DFT results

PBEsol on r2SCAN geometries run on ZrC in Fm-3m, ruthenium diffusing by the vacancy mechanism, on the C sublattice, in a pair with one C vacancy (remark: the same calculation in r2SCAN missed its lab check) finished: activation energy of diffusion at a fixed vacancy concentration = 1.61 eV
optB86b-vdW on r2SCAN geometries run on V2N in P-31m, Al migration by the vacancy mechanism, on V's site, paired with a vacancy of V (remark: the same calculation in r2SCAN missed its lab check) finished: activation energy of diffusion at a fixed vacancy concentration = 2.44 eV
DFT (r2SCAN) run on WSi2 in I4/mmm, silver diffusing by the vacancy mechanism, on the Si sublattice, in a pair with one Si vacancy (remark: this method missed its lab check; may not be converged with the cell's size) finished: activation energy of diffusion at a fixed vacancy concentration = 1.05 eV
optB86b-vdW on r2SCAN geometries run on TiAl3 in I4/mmm, germanium diffusing by the vacancy mechanism, on the Al sublattice, in a pair with one Al vacancy (remark: the same calculation in r2SCAN missed its lab check; an upper bound) finished: activation energy of diffusion at a fixed vacancy concentration = 0.73 eV
DFT (r2SCAN) run on Mo2N in I41/amd, gold diffusing by the vacancy mechanism, on the Mo sublattice, in a pair with one Mo vacancy (remark: this method missed its lab check; the host's order may not be its lowest; the perfect host can distort, which makes this less sure; may not be converged with the cell's size) finished: activation energy of diffusion at a fixed vacancy concentration = 2.48 eV
RPBE on r2SCAN geometries run on TiN in Fm-3m, molybdenum diffusing by the vacancy mechanism, on the Ti sublattice, in a pair with one Ti vacancy (remark: the same calculation in r2SCAN missed its lab check) finished: activation energy of diffusion at a fixed vacancy concentration = 3.79 eV
PBEsol on r2SCAN geometries run on HfN in Fm-3m, Ni migration by the vacancy mechanism, on N's site, paired with a vacancy of N (remark: the same calculation in r2SCAN missed its lab check) finished: activation energy of diffusion at a fixed vacancy concentration = 2.96 eV
PBEsol on r2SCAN geometries run on TiSi2 in Fddd, platinum diffusing by the vacancy mechanism, occupying the Si lattice site, associated with a missing Si atom, lattice constants in the order c > b > a (remark: the same calculation in r2SCAN missed its lab check; an upper bound) finished: activation energy of diffusion at a fixed vacancy concentration = 0.27 eV
RPBE on r2SCAN geometries run on NbN in P-6m2, cobalt diffusing by the vacancy mechanism, on the N sublattice, in a pair with one N vacancy (remark: the same calculation in r2SCAN missed its lab check; a lower path may be missing) finished: activation energy of diffusion at a fixed vacancy concentration = 1.71 eV
RPBE on r2SCAN geometries run on MoP in P-6m2, ruthenium diffusing by the vacancy mechanism, on the P sublattice, in a pair with one P vacancy (remark: the same calculation in r2SCAN missed its lab check; an upper bound; a lower path may be missing) finished: activation energy of diffusion at a fixed vacancy concentration = 0.97 eV
RPBE on r2SCAN geometries run on VN in P-6m2, copper diffusing by the vacancy mechanism, substituting for V, as a complex with a vacant V site (remark: the same calculation in r2SCAN missed its lab check; a structure wasn't relaxed in its final electronic state) finished: activation energy of diffusion at a fixed vacancy concentration = 1.94 eV
optB86b-vdW on r2SCAN geometries run on TaC in Fm-3m, ruthenium diffusing by the vacancy mechanism, on the C sublattice, in a pair with one C vacancy (remark: the same calculation in r2SCAN missed its lab check) finished: activation energy of diffusion at a fixed vacancy concentration = 2.61 eV
optB86b-vdW on r2SCAN geometries run on Nb4N3 in I4/mmm, tungsten diffusing by the vacancy mechanism, on the Nb sublattice, in a pair with one Nb vacancy (remark: the same calculation in r2SCAN missed its lab check) finished: activation energy of diffusion at a fixed vacancy concentration = 3.52 eV
DFT (r2SCAN) run on Al3Sc in Pm-3m, cobalt diffusing by the vacancy mechanism, on the Al sublattice, in a pair with one Al vacancy (remark: this method missed its lab check) finished: activation energy of diffusion at a fixed vacancy concentration = 1.42 eV
PBEsol on r2SCAN geometries run on NiAl in Pm-3m, silver diffusing by the vacancy mechanism, on the Al sublattice, in a pair with one Al vacancy (remark: the same calculation in r2SCAN missed its lab check) finished: activation energy of diffusion at a fixed vacancy concentration = 2.13 eV
optB86b-vdW on r2SCAN geometries run on NiSi in Pnma, yttrium diffusing by the vacancy mechanism, Ni sublattice, paired with V_Ni, lattice parameters b < a < c (remark: the same calculation in r2SCAN missed its lab check) finished: activation energy of diffusion at a fixed vacancy concentration = 0.57 eV